Computed values

amorphous In-Ga oxide (In:Ga = 1:2), Ga atom (bonded to 4 O; 2.87 Å from the defect) at an O vacancy (charge +2; the missing O was bonded to 2 Ga; nearest metals Ga at 2.2 Å, Ga at 2.7 Å, Ga at 2.9 Å, In at 3.4 Å and In at 3.5 Å) by r2SCAN (remark: not checked against measurements; a learned potential made the glass; without the cell's charged background, about 0.2 eV higher per unit of positive charge; with the core hole its sign may differ) → initial-state Ga 1s binding energy relative to the average for gallium in the defect-free film 0.76 eV, ΔE_B(Ga 1s, initial state) with respect to the same site in the defect-free cell 0.62 eV
a-GaZnO (Ga:Zn = 5:1), Ga atom (bonded to 5 O; 3.87 Å from the defect) at an O vacancy holding two H (charge +2; as one H on metal and a hydroxyl; the missing O was bonded to 3 Ga; nearest metals Ga at 1.8 Å, Ga at 2.0 Å, Ga at 2.2 Å, Ga at 3.1 Å and Zn at 3.6 Å) by r2SCAN (remark: not checked against measurements; a learned potential made the glass; without the cell's charged background, about 0.2 eV higher per unit of positive charge; with the core hole its sign may differ) → initial-state Ga 1s binding energy relative to the average for gallium in the defect-free film 0.09 eV, ΔE_B(Ga 1s, initial state) with respect to the same site in the defect-free cell -0.07 eV
amorphous In-Ga oxide (In:Ga = 1:5), Ga atom (bonded to 4 O; to 5 O without the defect; 2.06 Å from the defect) at an O vacancy (charge +2; the missing O was bonded to 3 Ga; nearest metals Ga at 2.1 Å, Ga at 2.4 Å, Ga at 3.0 Å, Ga at 3.1 Å and Ga at 3.6 Å) by r2SCAN (remark: not checked against measurements; a learned potential made the glass; includes a lasting rearrangement of the glass; without the cell's charged background, about 0.2 eV higher per unit of positive charge; with the core hole its sign may differ) → initial-state Ga 1s binding energy relative to the average for gallium in the defect-free film 0.31 eV, ΔE_B(Ga 1s, initial state) with respect to the same site in the defect-free cell 0.21 eV
amorphous In-Ga-Zn-O (In:Ga:Zn = 1:4:1), Ga atom (bonded to 4 O; 2.88 Å from the defect) at an O vacancy (charge +2; the missing O was bonded to 2 Ga and 1 Zn; nearest metals Ga at 2.2 Å, Zn at 2.5 Å, Ga at 2.9 Å, Ga at 3.0 Å and Ga at 3.2 Å) by r2SCAN (remark: not checked against measurements; a learned potential made the glass; includes a lasting rearrangement of the glass; without the cell's charged background, about 0.2 eV higher per unit of positive charge; with the core hole its sign may differ) → initial-state Ga 1s binding energy relative to the average for gallium in the defect-free film 0.21 eV, ΔE_B(Ga 1s, initial state) with respect to the same site in the defect-free cell 0.21 eV
Ga2O3 (amorphous), Ga atom (bonded to 5 O; 2.39 Å from the defect) at an O vacancy holding two H (charge 0; as two H on metals; the missing O was bonded to 3 Ga; nearest metals Ga at 1.8 Å, Ga at 1.9 Å, Ga at 2.0 Å, Ga at 2.8 Å and Ga at 3.2 Å) by r2SCAN (remark: not checked against measurements; a learned potential made the glass; with the core hole its sign may differ) → initial-state Ga 1s binding energy relative to the average for gallium in the defect-free film -0.15 eV, ΔE_B(Ga 1s, initial state) with respect to the same site in the defect-free cell -0.02 eV
a-GaZnO (Ga:Zn = 2:1), Ga atom (bonded to 4 O; to 5 O without the defect; 2.53 Å from the defect) at an O vacancy (charge 0; the missing O was bonded to 2 Ga and 2 Zn; nearest metals Zn at 1.6 Å, Zn at 1.6 Å, Ga at 1.9 Å, Ga at 2.5 Å and Ga at 3.5 Å) by r2SCAN (remark: not checked against measurements; a learned potential made the glass; with the core hole its sign may differ) → initial-state Ga 1s binding energy relative to the average for gallium in the defect-free film 0.27 eV, ΔE_B(Ga 1s, initial state) with respect to the same site in the defect-free cell 0.06 eV
amorphous In-Ga-Zn-O (In:Ga:Zn = 1:3:6), Ga atom (bonded to 4 O; 3.64 Å from the defect) at interstitial H (charge +1; as a hydroxyl; nearest metals Zn at 2.3 Å, Zn at 2.4 Å, Zn at 2.5 Å, Zn at 2.6 Å and In at 2.8 Å) by r2SCAN (remark: not checked against measurements; a learned potential made the glass; includes a lasting rearrangement of the glass; without the cell's charged background, about 0.2 eV higher per unit of positive charge; with the core hole its sign may differ) → initial-state Ga 1s binding energy relative to the average for gallium in the defect-free film -0.16 eV, ΔE_B(Ga 1s, initial state) with respect to the same site in the defect-free cell -0.32 eV